Calculated properties

crystal; symmetry; system; method; remark; result
Nb₃TeI₇; P3m1, #156; two-dimensional structure, 1-layer; TM; doubtful; electron affinity χ 4.1 eV
ZnCdHg3S2Te3; Pm; -; r2SCAN; -; E_f -0.4 eV per atom
Ti-Nb-Mo-Ru compound TiNbMo₄Ru₂; R-3m, #166; (11-20)-oriented surface, 8.8 Å slab; r²SCAN+D3(BJ)-ATM; -; near-Fermi-level density of states (DOS, window half-width ≈ 0.2 eV) 0.892 states/eV per atom
hafnium titanium nickel silicide (HfTi₂Ni₂Si₃); Pm, #6; neutral Ni-on-Ti antisite defect (Ni_Ti) (9-fold site), cell size N_atoms = 32; r2SCAN; -; "average outward displacement of the defect's nearest neighbors -0.037 angstrom; max. displacement of host atoms 0.196 angstrom"